Simulation summary

* CdIn [No. 65], (010) facet, 11.8 Å thin film: DFT (PBEsol) (remark: doubtful: it includes the strain energy of another functional's geometry) surface energy σ 0.57 J/m2
* ZrTiTe4 [P2/m], sheet, 3 layers: DFT-LDA vacuum work function 5.16 eV
* Nb2W2S5Te3 [No. 8]: r2SCAN+D3(BJ) (remark: doubtful: it includes the strain energy of another functional's geometry) E_f -0.79 eV/atom
* Ta2WMoP4 [No. 38], Te_P (next to 1 Mo, 4 Ta and 1 W), 1 out of 12: r2SCAN meta-GGA lattice parameter a 3.301 Å, cell length b 6.549 Å, c lattice constant 11.51 Å, average distance from the dopant site to its 6 nearest neighbors 2.655 Å, change in average atomic volume 3.036 %
* Re3Ni [No. 194], (0001) facet, 6.6 Å thin film: optB88-vdW vacuum work function 5.23 eV
* ordered Ta0.5Nb0.5Ru3 [No. 12], V_Ta^{×}, supercell size: 32 atoms, reference: pure elements: DFT (PBE) (remark: doubtful: it includes the strain energy of another functional's geometry) defect formation energy 3.60 eV
* Cd3SSeTe [No. 44], (100) facet, 4.4 Å thin film: SevenNet-l3i5 (machine-learned potential) surface energy σ 0.20 J/m2
* rhombohedral Sn2KRbO3 [R-3m], neutral antisite K on the Rb sublattice, +1% biaxial epitaxial strain on (0001) (ordered-phase indexing), 28-atom simulation cell, elemental phases as reference: MACE-MPA-0 (machine-learned potential) defect formation energy -0.12 eV